Simulation summary

triclinic Sb4S3Te3 in No. 2, S(i)^0, 30-atom simulation cell, with respect to the elemental phases by PBEsol -> energy of formation 1.82 eV
Cu3In2AlO6 in C2/m, neutral In vacancy, 36-atom cell, from the pure elements by r2SCAN -> energy of formation 5.14 eV
cubic Mg3ZnO4 in No. 221, V(O)^0 (next to 6 Mg), 32-atom simulation cell, with respect to the elemental phases by MACE-MPA-0 (machine-learned potential) -> energy of formation 7.46 eV
trigonal LuPdIn in No. 157, V(Pd)^0 (next to 6 In and 3 Lu), 27-atom simulation cell, with respect to the elemental phases by PBEsol -> energy of formation 1.44 eV
rhombohedral AlGaF6 in No. 148, Ga(i)^0, 32-atom simulation cell, with respect to the elemental phases by r2SCAN (remark: doubtful: it includes the strain energy of another functional's geometry) -> energy of formation 4.51 eV
monoclinic MgCdZn4O6 in No. 8, O(i)^0, 24-atom simulation cell, with respect to the elemental phases by PBEsol -> energy of formation 1.57 eV
trigonal InGa2AsSb2 in No. 156, Sb(i)^0, 24-atom simulation cell, with respect to the elemental phases by PET-MAD-S 1.6 (machine-learned potential) -> energy of formation 3.45 eV
wurtzite SiGe in P63mc, neutral Si-on-Ge antisite, 36-atom cell, Si-rich by PBEsol -> energy of formation 0.02 eV
tetragonal LiSb in No. 123, Sb(i)^0, Li-rich environment, 32 atoms per supercell by PET-MAD-S 1.6 (machine-learned potential) -> energy of formation 2.60 eV
orthorhombic Hf3Zr4Sn in No. 25, Zr(Hf)^0 (site 3 of 3), 32-atom simulation cell, with respect to the elemental phases by WC (remark: doubtful: it includes the strain energy of another functional's geometry) -> energy of formation 0.00 eV
platinum(IV) selenide, V(Se)^0 in a sheet, Se-rich environment, 36 atoms per supercell by PBEsol -> energy of formation 2.07 eV
monoclinic Al4GeO8 in No. 12, V(Al)^0 (4-fold site), 26-atom simulation cell, with respect to the elemental phases by r2SCAN -> energy of formation 12.77 eV
orthorhombic Ba2BiSbO4Cl2 in No. 38, V(Cl)^0 (21-fold site), 30-atom simulation cell, with respect to the elemental phases by r2SCAN+D4 -> energy of formation 4.75 eV
Cd2HgZnTe4 in P3m1, neutral Hg-on-Cd antisite (site 2 of 2), 32-atom cell, from the pure elements by LDA (remark: doubtful: it includes the strain energy of another functional's geometry) -> energy of formation 0.47 eV
rhombohedral InGaAl2O6 in No. 146, V(In)^0, 40-atom simulation cell, with respect to the elemental phases by MACE-MPA-0 (machine-learned potential) -> energy of formation 7.24 eV
monoclinic Sn3GeO8 in No. 12, Ge(Sn)^0 (site 1 of 2), 36-atom simulation cell, with respect to the elemental phases by MACE-MPA-0 (machine-learned potential) -> energy of formation 0.39 eV
trigonal Mo2S2TeSe in No. 156, Mo(Se)^0 (site 2 of 2), 36-atom simulation cell, with respect to the elemental phases by MACE-MPA-0 (machine-learned potential) (remark: doubtful: it includes the strain energy of another functional's geometry) -> energy of formation 3.84 eV
trigonal MgZnO2 in No. 156, V(Zn)^0 (site 2 of 2), 32-atom simulation cell, with respect to the elemental phases by SevenNet-l3i5 (machine-learned potential) -> energy of formation 5.54 eV
cubic Si4GeC3 in No. 215, V(Si)^0, 32-atom simulation cell, with respect to the elemental phases by LDA (remark: doubtful: it includes the strain energy of another functional's geometry) -> energy of formation 1.85 eV
gallium monosulfide, S(Ga)^0 in a sheet, Ga-rich environment, 36 atoms per supercell by SevenNet-l3i5 (machine-learned potential) -> energy of formation 3.98 eV
WC-type tungsten mononitride, V(W)^0, W-rich environment, 36 atoms per supercell by PBEsol (remark: doubtful: it includes the strain energy of another functional's geometry) -> energy of formation -2.42 eV
orthorhombic SnSiO4 in No. 65, Li(i)^0, 24-atom simulation cell, with respect to the elemental phases by PBE+D3 (remark: doubtful: it includes the strain energy of another functional's geometry) -> energy of formation 0.51 eV
monoclinic Pb6S5Se in No. 10, V(S)^0 (site 3 of 3), 24-atom simulation cell, with respect to the elemental phases by rSCAN (remark: doubtful: it includes the strain energy of another functional's geometry) -> energy of formation 2.59 eV
tetragonal Pb2SSe in No. 129, S(Se)^0, 32-atom simulation cell, with respect to the elemental phases by SevenNet-l3i5 (machine-learned potential) -> energy of formation 0.05 eV
hexagonal NbWS2Se2 in No. 187, V(Nb)^0, 24-atom simulation cell, with respect to the elemental phases by PBE+D3(BJ) -> energy of formation 3.95 eV
orthorhombic BaPbSn2O6 in No. 38, V(O)^0 (2-fold site), 30-atom simulation cell, with respect to the elemental phases by SevenNet-0+D3(BJ) (machine-learned potential) -> energy of formation 4.07 eV
sillimanite (Al2SiO5), V(Al)^0 (4-fold site), 32-atom simulation cell, with respect to the elemental phases by SevenNet-l3i5 (machine-learned potential) -> energy of formation 12.54 eV
tetragonal Si3C in No. 115, V(Si)^0 (next to 4 Si), Si-rich environment, 32 atoms per supercell by PBE -> energy of formation -0.78 eV
orthorhombic GeSi3O8 in No. 65, Ge(Si)^0 (site 2 of 2), 24-atom simulation cell, with respect to the elemental phases by PBEsol (remark: doubtful: it includes the strain energy of another functional's geometry) -> energy of formation 3.10 eV
rhombohedral InGaP2 in No. 166, Ga(P)^0, 28-atom simulation cell, with respect to the elemental phases by PBEsol -> energy of formation -0.06 eV
orthorhombic IrWO5 in No. 38, Li(i)^0, 28-atom simulation cell, with respect to the elemental phases by PET-MAD-S 1.6 (machine-learned potential) -> energy of formation -2.68 eV
trigonal WMoS3Te in No. 156, W(Mo)^0 (site 2 of 2), 48-atom simulation cell, with respect to the elemental phases by LAK (remark: doubtful: it includes the strain energy of another functional's geometry) -> energy of formation 0.23 eV